First-principles data

- amorphous phase of In-Ga-Zn-O with 1:1:4 cation stoichiometry, Zn atom (bonded to 4 O; 3.45 Å from the defect) at an O vacancy holding one H (charge +1; as H on metal; the missing O was bonded to 4 Zn; nearest metals Zn at 2.0 Å, Zn at 2.0 Å, Zn at 2.0 Å, Zn at 3.0 Å and Zn at 3.4 Å): r2SCAN (remark: such values missed their lab check; a learned potential made the glass; the sign means little, as η is near 1) electric quadrupole interaction constant C_Q(⁶⁷Zn) 32.0 MHz, η (EFG) 0.97
- O3 on fluorinated monoclinic HfO2(001) with F_br at 7.6 nm⁻², molecular adsorption, coverage 0.95 nm⁻²: r2SCAN+rVV10 (remark: one of several forms of this termination; the surface is metastable, as it has a lower form) min. d(O–Hf), adsorbate O to surface Hf 2.40 angstrom, largest change in d(O–O) from the free to the adsorbed molecule 0.023 angstrom
- (2×1)-reconstructed Si0.5Ge0.5(100) surface with each dimer atom terminated by one hydrogen atom, etch step (*Ge)(*GeH)(*Si)SiF + HF(g) → (*GeH)(*Si)SiF2 + *GeH (HF breaking the Si-Ge back bond), Si site with initial bond lengths Si–F 1.61 Å, Si–Si 2.36 Å, Si–Ge 2.39 and 2.46 Å, cleavage of the 2.39 Å bond, 1.22 nm² surface cell: r2SCAN+rVV10 (remark: its k-points omit Γ, so the gap may be too wide; one random arrangement of the alloy) E_HOMO (slab, before reaction, vs. vacuum) -5.23 eV, energy of the lowest unoccupied state of the initial slab, referenced to vacuum -3.60 eV
- Cu(111) (clean surface), reaction AlMe2(OiPr) → AlMe(OiPr)* + Me* (AlMe2(OiPr) = isopropoxodimethylaluminium) at a full inhibitor layer of acetylacetone (enol) (bound by Hacac → C5H7O2* + ½ H2; 2.7 per nm²), 1.48 nm² periodic slab model: optB88-vdW//r2SCAN+rVV10 (remark: not checked against measurements; the inhibitors move aside, over an unknown barrier) ΔE_rxn (separated reactants → adsorbed products) -1.28 eV
- cleavage of the Si–Ge bond by aqueous OH⁻ in the SiF3-GeH3 cluster model of SiGe, 3 additional explicit water molecules, 1 M etchant, associative mechanism: ωB97M-V/C-PCM//B3LYP-D4 (remark: this method missed its lab check) ΔG(separated reactants → reactant complex) at 25 °C 40.9 kJ/mol, relative Gibbs energy of intermediate 1 (adduct, 25 °C, separated reactants = 0) 12.2 kJ/mol, relative free energy at 25 °C of the adduct formed as the second intermediate, with the sum of the isolated reactants set to zero -76.5 kJ/mol, G_rel of the 3rd TS (Si-Ge bond-breaking step, T = 25 °C, zero at isolated reactants) -30.9 kJ/mol, G_rel of intermediate 3 (bond cleaved, new substituent on the central atom, 25 °C, zero at isolated reactants) -49.9 kJ/mol, Gibbs energy of the fourth intermediate relative to the separated reactants (with the bond broken and a new group on the center, 25 °C) -53.7 kJ/mol
- gas-phase oxidative addition RhCp + SiH2Cl2 → Rh(SiH2Cl)CpCl: collision theory for hard spheres 5 Å across (remark: not checked against measurements; no saddle was found, and the real rate may be far lower; needs a change of spin, so may be far slower; may be far slower at low pressure) triplet-channel upper bound on log₁₀[k∞(100 °C)/(cm³ molecule⁻¹ s⁻¹)] -9.6, triplet-channel upper bound on log₁₀[k∞(200 °C)/(cm³ molecule⁻¹ s⁻¹)] -9.5, triplet-channel upper bound on log₁₀[k∞(300 °C)/(cm³ molecule⁻¹ s⁻¹)] -9.5, triplet-channel upper bound on log₁₀[k∞(400 °C)/(cm³ molecule⁻¹ s⁻¹)] -9.4
- Pca2₁ HfO2 with 3.12% Cd on cation sites, compensated by vacancies on 1.56% of O sites, stress-free, one Hf31CdO63 SQS, monodomain, 1 = long axis, 3 = polarization direction with fluorite as the nonpolar reference: HSE06 (remark: not checked against measurements) stiffness tensor element c44 92 GPa, stiffness tensor element c55 84 GPa, stiffness tensor element c66 124 GPa
- isolated Ru adatom on 2 ML of pseudomorphic Nb on Mo(110): RPBE (remark: not checked against measurements; the added element's arrangement is assumed) activation energy for adatom hopping along the easiest direction 0.411 eV
- AbA BcB CaC AbA homostructure of 4 WS2 monolayers, stacking written from the bottom layer up, anion sites capitalized, field-effect doping with two symmetric gates, 300 K electronic temperature, no relaxation upon doping: LDA (remark: not checked against measurements; rough if the carriers fill a light pocket) Fermi level relative to the valence band maximum at a hole density of 3×10¹³ cm⁻² -105 meV, Fermi level relative to the valence band maximum at a hole density of 1×10¹³ cm⁻² -27 meV, Fermi level relative to the valence band maximum at a hole density of 0.3×10¹³ cm⁻² 18 meV, Fermi-level offset EF − Ec at an n-type sheet carrier concentration of 0.3×10¹³ cm⁻² -71 meV, Fermi-level offset EF − Ec at an n-type sheet carrier concentration of 1×10¹³ cm⁻² -38 meV, Fermi-level offset EF − Ec at an n-type sheet carrier concentration of 3×10¹³ cm⁻² -3 meV
- Ce-doped tetragonal Hf0.5Zr0.5O2 (P42/nmc) with 12.5% of the cation sites substituted, epitaxial constraint: polar phase (111), biaxial strain 0%, orientation of lowest energy for this phase, 1 SQS, Hf14Zr14Ce4O64: r2SCAN+rVV10 (remark: not checked against measurements; the tetragonal cell is distorted, and is tetragonal only on average) min(apc, bpc, cpc) 5.118 angstrom, intermediate axis length of the pseudocubic unit cell 5.130 angstrom, long-axis lattice parameter of the pseudocubic cell 5.222 angstrom
- orthorhombic CoSb2, r2SCAN cell and atomic positions, with b > a > c: HSE06 + Boltzmann transport with a constant relaxation time (remark: the same calculation in r2SCAN missed its lab check on Hall coefficients for a constant mean free path; a component's sign depends on the scattering that is assumed; so anisotropic that a polycrystal's value can lie far from the mean) ordinary RH (B ∥ a, B → 0, 295 K) -0.550 ×10⁻¹⁰ m³/C, ordinary Hall coefficient for B ∥ b and ωcτ ≪ 1 at 295 K (RH < 0 for electrons) -0.478 ×10⁻¹⁰ m³/C, low-field ordinary Hall coefficient RH at 295 K for B ∥ c 15.9 ×10⁻¹⁰ m³/C, direction-averaged ordinary low-field Hall coefficient RH at 295 K (negative for electrons) 4.96 ×10⁻¹⁰ m³/C
- bare (100) face of TiN vs. amorphous SiO2 with 4.1 OH per nm², initial uptake of bis(tert-butylimido)bis(dimethylamido)molybdenum after the inhibitor aniline (100 Pa; a full layer wherever it stays), precursor supplied at 10 Pa: transition-state theory on r2SCAN+rVV10 (no better than guessing on published processes) (remark: this method missed its lab check on sticking probabilities; first steps on ideal surfaces, not a film's selectivity; one patch of a glass that a learned potential made; the slab has a lower form; this approach missed its lab check on selectivity; uptake on SiO2 may be too high; uptake on TiN(100) may be too low) log10 of the uptake rate on TiN(100) over that on SiO2 at 150 °C -68.8, log10 of the uptake rate on TiN(100) over that on SiO2 at 250 °C -57.8, log10 of the uptake rate on TiN(100) over that on SiO2 at 350 °C -50.3
- the reaction 2 Ni(Me-amd)2(g) + SiH4(g) → Ni2Si(s) + 4 CH3CHNCH3(g) + 4 HCN(g) + 4 H2(g), Me-amd: N,N'-dimethylacetamidinate: r2SCAN+rVV10//rev-vdW-DF2 (remark: this method missed its lab check, putting depositions too far uphill) electronic energy of reaction 4.79 eV, thermodynamic driving force as ΔG of reaction at 200 °C, each gas at 1 bar -2.39 eV, thermodynamic driving force as ΔG of reaction at 300 °C, each gas at 1 bar -3.68 eV, thermodynamic driving force as ΔG of reaction at 400 °C, each gas at 1 bar -4.96 eV
- amorphous SiO2 with 4.1 OH per nm², reaction O-H* + MoOCl4 → O-MoOCl3* + HCl at a full inhibitor layer of butylphosphonic acid (bound by BuPO3H2 + OH* → PC4H10O3* + H2O; 3.4 per nm²), 1.45 nm² cell, gas at 10 Pa: transition-state theory on r2SCAN+rVV10 (remark: not checked against measurements; from a constrained structure, not a true saddle; one patch of a glass that a learned potential made; the slab has a lower form; the true top may be higher; with estimated vibrations) common logarithm of the net per-site reaction rate in s⁻¹ at 250 °C, competition from other reactions ignored -21.9, common logarithm of the net per-site reaction rate in s⁻¹ at 400 °C, competition from other reactions ignored -17.3, common logarithm of the net per-site reaction rate in s⁻¹ at 550 °C, competition from other reactions ignored -14.3
- gallium phosphide GaP (space group F-43m), (110) antiphase boundary, laterally displaced from the ideal structure: HSE06 on r2SCAN geometries (remark: not checked against measurements) fault energy per unit area 590 mJ/m²
- gas-phase ion-pair formation e⁻ + C5Me5H → C5Me5⁺ + H⁻ + e⁻, parent molecule: pentamethylcyclopentadiene: PBE0-D3(BJ)//ωB97X-D3(BJ) (remark: not checked against measurements) thermodynamic threshold (T = 0 K) 9.24 eV